Computed values

cubic NdSe(100) contact on delafossite CuCrO₂(11̄02)
functional: r2SCAN+rVV10 with HSE06 band edges
remark: this method failed a lab check: a barrier's change between two metals on one substrate; 4f levels left out
electron barrier height: 1.03 eV
hole barrier height: 2.23 eV

single-layer WSi₂N₄ in contact with Au(111)
functional: r2SCAN+rVV10
unrelaxed work of separation W_sep: 0.490 J m-2
monolayer–substrate separation: 3.18 angstrom
contact work function: 5.31 eV
change in E_vac after adding the 2D layer: -1.01 eV